Computed values

* Rh on Rh(100), at 750 K and 60 ML/s: VASP (PBE) terrace barrier 0.800 eV, descent barrier 1.03 eV, log10 of the islands per cm² 12.61, seed left bare at 1 ML 25.5 %, atoms swapped into the seed 0.0 %
* palladium deposited at 0.02 monolayers per second on the (100) face of palladium at 450 K: DFT-PBE terrace barrier 0.730 eV